AuSb₂P (space group Cm, No. 8) by r²SCAN -> ε_2 at 0.5 eV excluding the intraband (Drude) term 33, ε_2 at 0.75 eV excluding the intraband (Drude) term 52, ε_2 at 1 eV excluding the intraband (Drude) term 52, ε_2 at 1.25 eV excluding the intraband (Drude) term 40, ε_2 at 1.5 eV excluding the intraband (Drude) term 30, ε_2 at 2 eV excluding the intraband (Drude) term 24
BaCuMg₂S₄ (space group Cmcm, No. 63) by r²SCAN -> ε_2 at 0.5 eV excluding the intraband (Drude) term 18, ε_2 at 0.75 eV excluding the intraband (Drude) term 2.4, ε_2 at 1 eV excluding the intraband (Drude) term 3.4, ε_2 at 1.25 eV excluding the intraband (Drude) term 1.6, ε_2 at 1.5 eV excluding the intraband (Drude) term 1.1, ε_2 at 2 eV excluding the intraband (Drude) term 1.5
Mg₂Au₃Bi (space group P4/mmm, No. 123) by r²SCAN -> ε_2 at 0.5 eV excluding the intraband (Drude) term 44, ε_2 at 0.75 eV excluding the intraband (Drude) term 38, ε_2 at 1 eV excluding the intraband (Drude) term 32, ε_2 at 1.25 eV excluding the intraband (Drude) term 35, ε_2 at 1.5 eV excluding the intraband (Drude) term 45, ε_2 at 2 eV excluding the intraband (Drude) term 19
Sc6RuGe2 (space group P-62m) by r²SCAN -> ε_2 at 3 eV excluding the intraband (Drude) term 14, ε_2 at 5 eV excluding the intraband (Drude) term 8.8
Mg6In5Sn (space group Immm) by r²SCAN -> ε_2 at 3 eV excluding the intraband (Drude) term 9.1, ε_2 at 5 eV excluding the intraband (Drude) term 1.4
ordered Ba₀.₅Ca₀.₅LaIn₂ (space group R-3m, No. 166) by r²SCAN -> ε_2 at 3 eV excluding the intraband (Drude) term 6.5, ε_2 at 5 eV excluding the intraband (Drude) term 5.4
Zr3Ta4 (space group I4/mmm) by r²SCAN -> ε_2 at 3 eV excluding the intraband (Drude) term 13, ε_2 at 5 eV excluding the intraband (Drude) term 16
Ba₃Bi₂ThO₉ (space group P-3m1, No. 164) by r²SCAN -> ε_2 at 3 eV excluding the intraband (Drude) term 2.0, ε_2 at 5 eV excluding the intraband (Drude) term 1.5
Zr₅Al₄ (space group P6₃/mcm, No. 193) by r²SCAN -> ε_2 at 3 eV excluding the intraband (Drude) term 14, ε_2 at 5 eV excluding the intraband (Drude) term 8.7
La₃Ru₃Ga (space group Cmcm, No. 63) by r²SCAN -> ε_2 at 0.5 eV excluding the intraband (Drude) term 51, ε_2 at 0.75 eV excluding the intraband (Drude) term 48, ε_2 at 1 eV excluding the intraband (Drude) term 43, ε_2 at 1.25 eV excluding the intraband (Drude) term 39, ε_2 at 1.5 eV excluding the intraband (Drude) term 31, ε_2 at 2 eV excluding the intraband (Drude) term 26
Ge₅Se₆ (space group C2/m, No. 12) by r²SCAN -> ε_2 at 3 eV excluding the intraband (Drude) term 21, ε_2 at 5 eV excluding the intraband (Drude) term 6.0
LaNi₄CuGa₂ (space group R-3m, No. 166) by r²SCAN -> ε_2 at 3 eV excluding the intraband (Drude) term 9.9, ε_2 at 5 eV excluding the intraband (Drude) term 6.1